First-principles data

compound; space group; case; theory; result
Pt5Cu; P4/mmm; -; r2SCAN; "elastic constant C33 299.3 GPa; elastic constant C44 64.29 GPa; Poisson's ratio (Hill average) 0.389; longitudinal speed of sound in a polycrystal 4.120 km/s; transverse speed of sound in a polycrystal 1.753 km/s; elastic Debye temperature 241.0 K"
ScNiGa5; P4/mmm; -; HSE06; "elastic constant C33 187.9 GPa; elastic constant C44 35.61 GPa; Poisson's ratio (Hill average) 0.280; longitudinal speed of sound in a polycrystal 4.910 km/s; transverse speed of sound in a polycrystal 2.714 km/s; elastic Debye temperature 356.4 K"
MgLa4Ag2Zn; R-3m, #166; -; PBEsol; "elastic constant C33 86.34 GPa; elastic constant C44 9.35 GPa; Poisson's ratio (Hill average) 0.402; longitudinal speed of sound in a polycrystal 3.104 km/s; transverse speed of sound in a polycrystal 1.258 km/s; elastic Debye temperature 141.6 K"
La3Ag2NiSn3; P-62m, #189; -; PBEsol; "elastic constant C33 106.5 GPa; elastic constant C44 42.84 GPa; Poisson's ratio (Hill average) 0.305; longitudinal speed of sound in a polycrystal 3.858 km/s; transverse speed of sound in a polycrystal 2.042 km/s; elastic Debye temperature 236.0 K"
Al3Mo2Cu; P4/mmm; -; r2SCAN; "elastic constant C33 298.7 GPa; elastic constant C44 67.74 GPa; Poisson's ratio (Hill average) 0.322; longitudinal speed of sound in a polycrystal 6.027 km/s; transverse speed of sound in a polycrystal 3.090 km/s; elastic Debye temperature 419.8 K"
Ni9ZnAs2; P4/mmm; -; PBEsol; "elastic constant C33 283.9 GPa; elastic constant C44 106.2 GPa; Poisson's ratio (Hill average) 0.322; longitudinal speed of sound in a polycrystal 5.862 km/s; transverse speed of sound in a polycrystal 3.003 km/s; elastic Debye temperature 450.4 K"
Ca2IrO4; I4/mmm, #139; -; BEEF-vdW; "elastic constant C33 263.0 GPa; elastic constant C44 54.65 GPa; Poisson's ratio (Hill average) 0.339; longitudinal speed of sound in a polycrystal 5.899 km/s; transverse speed of sound in a polycrystal 2.912 km/s; elastic Debye temperature 410.3 K"
YAuSi; P63/mmc, #194; on the lattice of YCuSi; HSE06; "elastic constant C33 168.2 GPa; elastic constant C44 76.67 GPa; Poisson's ratio (Hill average) 0.284; longitudinal speed of sound in a polycrystal 5.310 km/s; transverse speed of sound in a polycrystal 2.918 km/s; elastic Debye temperature 365.1 K"
Sc5RuAg4; P4/mmm, #123; -; PBEsol; "elastic constant C33 132.6 GPa; elastic constant C44 48.27 GPa; Poisson's ratio (Hill average) 0.326; longitudinal speed of sound in a polycrystal 4.803 km/s; transverse speed of sound in a polycrystal 2.441 km/s; elastic Debye temperature 307.6 K"
YHf3N4; P63/mmc, #194; -; HSE06; "elastic constant C33 465.0 GPa; elastic constant C44 174.4 GPa; Poisson's ratio (Hill average) 0.222; longitudinal speed of sound in a polycrystal 6.375 km/s; transverse speed of sound in a polycrystal 3.813 km/s; elastic Debye temperature 546.1 K"
MnCo2Ni9; P4/mmm; at 4 GPa; PBEsol; "elastic constant C33 334.1 GPa; elastic constant C44 158.6 GPa; largest spin moment on one atom 3.126 μB; Poisson's ratio (Hill average) 0.295; longitudinal speed of sound in a polycrystal 6.480 km/s; transverse speed of sound in a polycrystal 3.496 km/s"
Al3NiRu; P3m1; -; PBEsol; "elastic constant C33 294.6 GPa; elastic constant C44 66.84 GPa; Poisson's ratio (Hill average) 0.302; longitudinal speed of sound in a polycrystal 6.545 km/s; transverse speed of sound in a polycrystal 3.488 km/s; elastic Debye temperature 476.1 K"
SrPdF6; R-3; -; r2SCAN; "elastic constant C33 43.42 GPa; elastic constant C44 20.73 GPa; Poisson's ratio (Hill average) 0.342; longitudinal speed of sound in a polycrystal 2.832 km/s; transverse speed of sound in a polycrystal 1.386 km/s; elastic Debye temperature 187.8 K"
Pd3Se2; R32; -; HSEsol; "elastic constant C33 171.8 GPa; elastic constant C44 43.24 GPa; Poisson's ratio (Hill average) 0.345; longitudinal speed of sound in a polycrystal 4.268 km/s; transverse speed of sound in a polycrystal 2.076 km/s; elastic Debye temperature 264.3 K"
Ti2NiSi2; P4/mbm, #127; -; PBEsol; "elastic constant C33 251.6 GPa; elastic constant C44 137.3 GPa; Poisson's ratio (Hill average) 0.238; longitudinal speed of sound in a polycrystal 7.849 km/s; transverse speed of sound in a polycrystal 4.602 km/s; elastic Debye temperature 637.0 K"
Na2PdCl6; R-3, #148; -; vdW-DF-cx; "elastic constant C33 22.78 GPa; elastic constant C44 9.46 GPa; Poisson's ratio (Hill average) 0.314"